Relaxed structures from a DFT study of the aqueous cleavage of the Si-O bond of SiF2-O in the ring SiF2O(SiH2O)3 (a cluster model of SiO2) by HF2⁻; 3 further explicit waters

They can include metastable forms and fragments. Learned potentials proposed many of the starting structures.

An intermediate (4 F, 13 H, 7 O and 4 Si atoms, charge -1, singlet), relaxed in B3LYP-D4 in a continuum of water:
28
pbc="F F F"
F -1.288 -1.811 0.427
Si -0.615 -0.539 1.35
F 0.013 0.841 2.11
O -0.909 0.543 -0.215
Si -1.848 0.127 -1.534
O -1.122 -1.021 -2.44
Si -0.369 -2.48 -2.44
O 0.977 -2.439 -1.516
Si 1.539 -2.261 0.025
O 0.978 -0.909 0.735
F -0.425 -1.504 2.71
F -2.171 -0.086 1.831
O -0.416 3.528 1.984
O 0.488 2.612 -0.462
O 2.67 1.198 0.299
H -3.165 -0.333 -1.069
H -1.937 1.351 -2.351
H 0.055 -2.74 -3.829
H -1.298 -3.524 -1.959
H 3.007 -2.13 -0.088
H 1.181 -3.476 0.791
H 3.069 1.49 1.133
H -0.394 2.567 2.174
H -1.356 3.764 1.991
H -0.319 1.413 -0.314
H 1.374 2.244 -0.21
H 2.083 0.439 0.545
H 0.199 3.138 0.321

An intermediate (4 F, 13 H, 7 O and 4 Si atoms, charge -1, singlet), relaxed in B3LYP-D4 in a continuum of water:
28
pbc="F F F"
F -0.821 0.999 -1.569
Si -0.745 1.109 0.143
F -0.519 1.33 1.801
O -2.141 0.134 0.367
Si -3.223 -0.497 -0.654
O -2.558 -1.61 -1.676
Si -1.338 -1.895 -2.726
O 0.113 -1.889 -1.97
Si 1.152 -0.999 -1.055
O 0.405 -0.218 0.164
F 2.546 0.105 3.388
F -1.601 2.574 0.059
O 0.817 -1.311 2.527
O 2.992 1.748 1.249
O 0.822 2.256 -0.131
H -3.874 0.543 -1.487
H -4.241 -1.225 0.136
H -1.536 -3.254 -3.27
H -1.35 -0.888 -3.809
H 2.093 -1.961 -0.441
H 1.879 -0.067 -1.944
H 3.632 1.285 0.686
H 0.012 -1.251 3.066
H 0.588 -0.895 1.642
H 2.856 1.156 2.022
H 0.619 3.195 0.012
H 1.638 2.04 0.422
H 1.785 -0.516 3.05

An intermediate (4 F, 13 H, 7 O and 4 Si atoms, charge -1, singlet), relaxed in B3LYP-D4 in a continuum of water:
28
pbc="F F F"
F 1.213 0.063 1.991
Si -0.235 0.953 1.799
F 0.582 2.359 2.271
O -1.048 -0.404 1.13
Si -0.644 -1.95 0.911
O 0.591 -2.113 -0.196
Si 2.218 -1.873 -0.275
O 2.533 -0.318 -0.684
Si 2.081 1.24 -0.468
O 0.48 1.341 -0.008
F -3.284 1.483 -0.242
F -0.728 0.645 3.377
O -0.63 -1.438 -2.71
O -1.179 1.115 -1.91
O -1.642 1.943 1.393
H -0.207 -2.61 2.162
H -1.796 -2.657 0.316
H 2.842 -2.204 1.021
H 2.735 -2.722 -1.364
H 2.915 1.883 0.556
H 2.178 1.913 -1.778
H -0.22 1.258 -0.776
H -1.372 -2.03 -2.902
H -1.492 2.895 1.475
H -1.083 0.182 -2.228
H -0.211 -1.808 -1.908
H -2.544 1.683 0.513
H -2.053 1.171 -1.467
